[r2SCAN meta-GGA] Li-Pd-Al compound LiPd3Al6 (P-3m1, No. 164): magnetic moment = 0.00 μB per atom
[r2SCAN meta-GGA] Sr2Y5As4 (strontium yttrium arsenide) (P-3m1, No. 164): ΔEf = -1.27 eV per atom